{"formula": "RhAl", "sg": "Pm-3m", "case": "S trapped at a vacancy of Rh", "xc": "RPBE on rescaled r²SCAN geometries", "remark": "not checked against measurements; the small cell strains the interstitial, raising its energy", "log10 of the vacancy concentration per host atom required to trap 50% of the S at 100 °C": -45.6, "log10 of the vacancy concentration per host atom required to trap 50% of the S at 400 °C": -25.7, "log10 of the vacancy concentration per host atom required to trap 50% of the S at 800 °C": -16.5}
{"formula": "monoclinic ZrO₂(1̄11) hydroxylated to 4.5 bridged OH groups/nm²", "case": "F atom (bonded to C; one of 2 alike) of intact adsorbed hexafluorobutadiene, coverage 0.75 per nm²", "xc": "PBEsol ΔSCF on r²SCAN+rVV10 geometries", "remark": "not checked against measurements", "F 1s binding energy shift with respect to the F–C (1.31 Å) F of the free C₄F₆ molecule [eV]": -1.73}
{"formula": "amorphous oxide of In and Zn in the atomic ratio 1:5", "case": "Zn atom (with a share of the trapped electrons; neighbours O at 1.91, 1.96 and 2.37 Å; nearest metal Zn at 2.43 Å; 1.7 Å from the defect) at an O vacancy (charge 0; the missing O was bonded to 4 Zn; nearest metals Zn at 1.6 Å, Zn at 1.7 Å, Zn at 1.8 Å, Zn at 2.5 Å and In at 3.0 Å)", "xc": "LAK ΔSCF on r²SCAN geometries", "remark": "not checked against measurements; a learned potential made the glass; it may ionize in a larger cell", "Zn 2p XPS binding energy shift vs. the mean over Zn atoms in the defect-free film [eV]": 0.08}
{"formula": "beta-Ga2O3", "sg": "C2/m", "case": "Pb on Ga's site, octahedral Ga site, charge +1", "xc": "GGA-PBEsol", "Pb self-force constant along the softest principal axis [eV/Å²]": 18.0, "on-site force constant of Pb along the intermediate principal axis [eV/Å²]": 25.0, "on-site IFC of Pb (stiffest axis) [eV/Å²]": 29.1}
{"formula": "polar orthorhombic HfO₂", "sg": "Pca2₁, orthorhombic", "case": "C at the O position adjacent to Ta at the Hf position, charge 0, spin 1/2, on the O site with 3 Hf at a mean 2.10 Å, about C1 symmetry, nucleus: Ta with 1 C at 1.96 Å and 6 O at 2.04 to 2.25 Å, part of the defect, 1.96 Å from the atom with the most spin", "xc": "HSE", "remark": "transition-metal guests' couplings missed their lab check; this charge is never the stable one; much of the isotropic part may be the PAW potential's error; the PAW potential made test molecules' isotropic parts too large; the electron may be partly the host's own; the orbital term is left out, and may be large; the isotropic part lacks core polarization; in a test radical the isotropic part was over 25% off the all-electron value", "A_iso(¹⁸¹Ta) [MHz]": -64.4}
{"formula": "aqueous H₃PO₄ cleavage of the Si-O bond of SiF₂-O in a SiF₂O(SiH₂O)₃ ring cluster for SiO₂", "case": "3 further explicit waters, etchant at 1 mol/L, associative path", "xc": "ωB97M-V/SMD//B3LYP-D4", "remark": "this method missed its lab check", "reactant complex (RC) electronic energy relative to infinitely separated reactants [kJ mol⁻¹]": -56.4, "electronic energy ΔE of the first TS (formation of the silicon-oxygen bond) with the isolated reactants as zero [kJ mol⁻¹]": -51.7, "relative electronic energy of the first intermediate (adduct, separated reactants = 0) [kJ mol⁻¹]": -51.7, "INT2 (adduct) electronic energy relative to infinitely separated reactants [kJ mol⁻¹]": -23.7, "third-step (Si–O bond scission) transition-state electronic energy relative to the reactants at infinite separation [kJ mol⁻¹]": -16.5, "electronic energy of the product complex relative to the isolated reactants [kJ mol⁻¹]": -28.9}
{"formula": "pristine p(2×2)-reconstructed Si₀.₅Ge₀.₅(100) slab with tilted dimers after Cl adsorption at 3.3 per nm²", "case": "removal of one surface atom as GeCl4(g), 1.23 nm² cell", "xc": "RPBE//r²SCAN+rVV10", "remark": "not checked against measurements; an upper bound; one random arrangement of the alloy", "removal energy at the easiest site found, with any ligands taken from the surface [eV]": 5.22}
{"formula": "amorphous InGaZnO_x (In/Ga/Zn molar ratio 1/3/6)", "case": "Ga atom (bonded to 5 O; 3.55 Å from the defect) at interstitial H (charge -1; as H on metal; nearest metals Zn at 1.6 Å, In at 2.2 Å, Zn at 2.6 Å, Ga at 2.7 Å and Ga at 3.1 Å)", "xc": "HSE06 on r²SCAN geometries", "remark": "such values missed their lab check; a learned potential made the glass; usually not the lowest form at this charge; includes a lasting rearrangement of the glass", "⁷¹Ga quadrupole coupling constant (C_Q) [MHz]": 15.0}
{"formula": "rutile SnO₂", "sg": "P4₂/mnm, tetragonal", "case": "F at the O position adjacent to Ga at the Sn position, charge +1, spin 1/2, about Cs symmetry, nucleus: F with 2 Sn at 2.14 to 2.15 Å and 1 Ga at 2.36 Å, part of the defect, 3.17 Å from the atom with the most spin", "xc": "DD-PBE0 on HSE06 geometries", "isotropic ¹⁹F hyperfine coupling constant [MHz]": -4.32, "anisotropic ¹⁹F hyperfine constant b (A∥ = a + 2b) [MHz]": 1.27, "Voronoi atomic spin population ρ [electrons]": -0.001}
{"formula": "an α-In2Se3-type monolayer of Al2O3", "case": "relaxed from a polar start, fourfold metal below and sixfold above", "xc": "r²SCAN+rVV10", "remark": "another form is lower than the polar one", "a-axis lattice constant [Å]": 2.916}
{"formula": "non-crystalline InGaZnO₄ carrying 6.9 OH per nm² of surface", "case": "surface O atom (bonded to Ga and In, and to Ta of the adsorbate; 0.6 Å below the adsorbate-free surface's top heavy atom) beside the adsorbed product of the step O-H* + O-Ta(NMe2)4* → (O)2Ta(NMe2)3* + HNMe2 (earlier: Ta(NMe2)5 binds at O-H and loses NMe2 as HNMe2), coverage 0.86 per nm²", "xc": "HSE06 ΔSCF on r²SCAN+rVV10 geometries", "remark": "its lab check passed, but had no case like this; one small patch, and a learned potential made the glass; the surface is metastable, as it has a lower form; the product may have lower forms", "O 1s core ionization energy (relative to the vacuum level of the surface with no adsorbate, calibrated using one experimental peak) [eV]": 535.56, "O 1s core-level shift with respect to the substrate line [eV]": 1.03}
{"formula": "β-Si₃N₄ (0001) surface with NH₂ and NH densities of 6.0 and 6.0 nm⁻², respectively", "case": "reaction N-H* + Sb(OEt)3 → N-Sb(OEt)2* + EtOH (first ligand exchange), 1.50 nm² cell", "xc": "transition-state theory on ωB97M-V//r²SCAN+rVV10", "remark": "r2SCAN+rVV10 missed its lab check on barriers", "log10 k_ads→TS (k in s⁻¹) at 100 °C": 0.7, "log10 k_ads→TS (k in s⁻¹) at 200 °C": 3.2, "log10 k_ads→TS (k in s⁻¹) at 300 °C": 4.9, "log10 k_ads→TS (k in s⁻¹) at 400 °C": 6.0}
{"formula": "amorphous oxide of In and Ga in the atomic ratio 2:1", "case": "Ga atom (bonded to 4 O; to 5 O without the defect; 2.11 Å from the defect) at an O vacancy holding two H (charge +2; as one H on metal and a hydroxyl; the missing O was bonded to 1 In and 2 Ga; nearest metals Ga at 2.0 Å, Ga at 2.1 Å, In at 2.4 Å, In at 3.0 Å and Ga at 3.7 Å)", "xc": "LAK on r²SCAN geometries", "remark": "such values missed their lab check; a learned potential made the glass", "⁷¹Ga quadrupole coupling constant (C_Q) [MHz]": 19.4}
{"formula": "Ga vacancy (V_Ga) near the heterojunction of pseudomorphic Al₀.₂₅Ga₀.₇₅N with GaN(0001)", "case": "1.6 Å into the Al0.25Ga0.75N from interface 1, the Ga face, (0001), of GaN against Al0.25Ga0.75N, at a site bonded to 4 N", "xc": "HISS", "remark": "one site in one model; a metastable level in HSE06; a broken-symmetry spin state; the same calculation in HSE06 missed its lab check", "+1/0 trap level above the GaN valence band edge [eV]": 1.42}
{"formula": "amorphous oxide of Ga and Zn in the atomic ratio 2:1", "case": "Ga atom (bonded to 4 O at 1.78 to 1.92 Å), defect-free, quenched sample 4", "xc": "HSE06 on r²SCAN geometries", "remark": "such values missed their lab check; a learned potential made the glass", "⁷¹Ga quadrupole coupling constant (C_Q) [MHz]": 19.0}
{"formula": "NaCl-type LuS", "xc": "r²SCAN + Boltzmann transport", "remark": "this method missed its lab check; the phonons aren't converged", "phonon-limited electrical resistivity at 295 K [uOhm cm]": 26.2, "phonon-limited electrical resistivity at 373 K [uOhm cm]": 33.4}
{"formula": "silanol-terminated SiO₂(101) in the α-cristobalite structure, αOH = 4.9 OH/nm² (single silanols only)", "case": "reaction O-SiH2(NEt2)* + OH → O-SiH(NEt2)(OH)* + H (ligand's substitution by a radical; following O-H* + SiH2(NEt2)2 → O-SiH2(NEt2)* + HNEt2; the grafted Si is bonded to one O of the surface), 1.63 nm² cell", "xc": "ωB97M-V//r²SCAN+rVV10 with a CCSD(T) cluster correction", "remark": "not checked against measurements; an electron probably moves on adsorption; the surface has already gained unpaired spins", "E_ads before reaction (negative = bound) [eV]": -2.13}
{"formula": "the reaction (CH3)2NNH2* → N(CH3)2* + NH2* on Mo(110) precovered with 2.9 (CH3)3CN per nm²", "case": "1.75 nm² cell", "xc": "rev-vdW-DF2", "transition-state N–N bond length for the bond being broken [Å]": 1.82, "ν_imag of the transition state (magnitude, slab frozen) [cm⁻¹]": 510, "net Bader charge of the adsorbate at the transition state [e]": -0.26, "change in forward activation energy on including zero-point energy [eV]": -0.07}
{"formula": "MgZnO₂ (Pmc2₁) with 6.25% Sb substitution for Zn (1.3×10²¹ cm⁻³)", "case": "ordered alloy, periodic array of neutral dopants, at the undoped r2SCAN lattice, site symmetry m, no spin-orbit coupling", "xc": "r²SCAN", "remark": "not checked against measurements; another form is close in energy, and other methods may prefer it", "host-core-aligned shift of the valence band maximum (VBM) with doping [eV]": -0.022, "spectral weight retained by the valence band edge [%]": 83, "Sb contribution to the valence band maximum [%]": 0.0, "doping-induced conduction band edge shift (aligned at the host cores) [eV]": 0.341, "unfolded spectral weight of the conduction band minimum [%]": 75, "Sb character of the CBM [%]": 9.1}
{"formula": "amorphous oxide of In and Zn in the atomic ratio 1:2", "case": "O atom (bonded to 2 In and 1 Zn; 3.85 Å from the defect) at an O vacancy holding one H (charge +1; as H on metal; the missing O was bonded to 1 In and 3 Zn; nearest metals Zn at 1.7 Å, In at 1.9 Å, Zn at 2.2 Å, Zn at 2.7 Å and In at 3.3 Å)", "xc": "r²SCAN", "remark": "not checked against measurements; a learned potential made the glass; without the cell's charged background, about 0.2 eV higher per unit of positive charge; with the core hole its sign may differ", "O 1s binding energy shift in the initial-state approximation, relative to the O mean in the pristine film [eV]": -0.85, "O 1s binding energy shift without final-state effects, relative to the same atom in the absence of the defect [eV]": -0.14}
{"formula": "ferroelectric orthorhombic (Pca2_1) Hf₀.₅Zr₀.₅O₂(001) sandwiched between short-circuited Si-terminated CoSi₂(001) electrodes", "case": "8 cation planes thick, ordered alloy, fluorite-type CoSi2 strained to fit the film, abrupt single-domain model, polarization counted from cubic fluorite, with 1/2 O removed and 1/2 F added for each outermost cation at its top interface, polarized toward the top interface", "xc": "TASK on r²SCAN+rVV10 geometries", "remark": "the same calculation in HSE06 missed its lab check; the electrode is strained by up to 5.1%", "electron Schottky barrier height with polarization pointing away from the interface [eV]": 1.97, "electron barrier height for polarization directed toward the interface [eV]": 2.28, "p-type Schottky barrier with polarisation pointing away from the interface [eV]": 3.35, "p-type Schottky barrier with polarisation pointing towards the interface [eV]": 3.05}
{"formula": "BSG (Si₃₀B₈O₇₂, B:Si = 4:15)", "case": "reaction Si-O + H2 → Si-H + H-O of one molecule with one Si-O bond, at one 1.63 Å bond picked as typical, with the attacked Si bonded to 4 O, and the leaving O to 2 Si at an angle of 126° to the bond", "xc": "r²SCAN+rVV10", "remark": "this method missed its lab check on reaction energies; the glass is a bond-switching model", "reaction free energy ΔG (T = 25 °C, p = 1 bar for each gas) [eV]": 2.06, "reaction free energy ΔG (T = 400 °C, p = 1 bar for each gas) [eV]": 2.53, "reaction free energy ΔG (T = 900 °C, p = 1 bar for each gas) [eV]": 3.16}
{"formula": "atomic H overlayer on Ru(101̄1)", "case": "10.6 H atoms/nm²", "xc": "RPBE on rescaled rev-vdW-DF2 geometries", "remark": "the same calculation in rev-vdW-DF2 missed its lab check on pure metals", "average adsorption energy per H atom with respect to ½ H₂(g), negative for exothermic adsorption [eV]": -0.46}
{"formula": "wurtzite GaN", "sg": "P6₃mc, hexagonal", "case": "Al at the Ga position adjacent to F at the N position, charge 0, atom: N with 1 Al at 1.85 Å and 3 Ga at 1.95 to 1.97 Å, 1.9 Å from the defect", "xc": "r²SCAN ΔSCF", "remark": "such values missed their lab check", "EB(N 1s) − EB(N 1s, perfect crystal) [eV]": 0.07, "initial-state N 1s binding-energy shift with respect to the pristine crystal [eV]": -0.06, "final-state relaxation contribution to the N 1s BE shift from the perfect-lattice value [eV]": 0.13}